Calculated properties

Calculations on ScAgTe2 (R-3m, no. 166) with r2SCAN+rVV10 yield a VB1–VB2 splitting of 0.00 eV.
With r2SCAN+rVV10, we obtain for potassium tetrachloroiodate (KICl4) (I4/mcm, no. 140) a VB1–VB2 splitting of 0.00 eV.
Calculations on ZrHg3O2F6 (P-3m1, no. 164) with r2SCAN+rVV10 yield a VB1–VB2 splitting of 0.29 eV.
Calculations on La5As2O10Br (C2/m, no. 12) with DFT-r2SCAN yield a VB1–VB2 splitting of 0.20 eV.
With r2SCAN+rVV10, we obtain for PrHBrCl (R3m, no. 160) a VB1–VB2 splitting of 0.80 eV.
Calculations on Cs3Y2BiSe6 (C2/m) with r2SCAN+rVV10 yield a VB1–VB2 splitting of 0.12 eV.
Calculations on AlKSi3O8 (P-1, no. 2) with DFT-r2SCAN yield a VB1–VB2 splitting of 0.08 eV.
Calculations on alpha-rhodium sesquioxide with DFT-r2SCAN yield a VB1–VB2 splitting of 0.34 eV.